DFT results

When MgSn₅O₆ in Cm, #8 (+2.4% uniaxial strain along [010], other dimensions held) is calculated with PBE, the mean distance to the nearest neighbour is 2.151 Å, the shortest distance from Sn to its first shell of neighbours is 2.242 Å and the longest distance from Sn to its first shell of neighbours is 2.298 Å. We ran r²SCAN on Ba₂CaWO₆ (barium calcium tungstate) in I4/m, #87 (-4.5% biaxial strain in the (110) plane, other dimensions held) and found that its mean distance to the nearest neighbour is 2.087 Å, its shortest distance from Ca to its first shell of neighbours is 2.155 Å and its longest distance from Ca to its first shell of neighbours is 2.288 Å. We ran PBEsol on AgCuAl in P3m1, #156 (+4.5% shear strain between [1-100] and [11-20]) and found that its mean distance to the nearest neighbour is 2.583 Å, its shortest distance from Cu to its first shell of neighbours is 2.520 Å and its longest distance from Cu to its first shell of neighbours is 2.863 Å. When RuSi₂ in I4/mmm, #139 (on the lattice of RuAl2) is calculated with PBEsol, the mean distance to the nearest neighbour is 2.597 Å and the mean distance from the Si site to its 14 nearest neighbours is 2.796 Å. When hexagonal tungsten(VI) oxide in P6/mmm, #191 (+1.5% shear strain between [11-20] and [1-100]) is calculated with PBE, the mean distance to the nearest neighbour is 1.917 Å, the shortest distance from O to its first shell of neighbours is 1.910 Å and the longest distance from O to its first shell of neighbours is 1.931 Å. When a sheet of CdF2 is calculated with PBEsol, the mean distance to the nearest neighbour is 2.253 Å, the height between the outermost atoms is 1.990 Å, the lattice constant a is 3.501 Å and the mean distance from the F site to its 3 nearest neighbours is 2.253 Å. We ran PBE on a 2D sheet of SnSTe (on the lattice of MoSTe) and found that its mean distance to the nearest neighbour is 2.816 Å, its height between the outermost atoms is 5.709 Å and its mean distance from the Sn site to its 6 nearest neighbours is 2.954 Å. When NbSn2 in Fddd (+1% uniaxial strain along [010], other dimensions held) is calculated with LDA, the mean distance to the nearest neighbour is 2.861 Å, the shortest distance from Nb to its first shell of neighbours is 2.829 Å and the longest distance from Nb to its first shell of neighbours is 2.930 Å.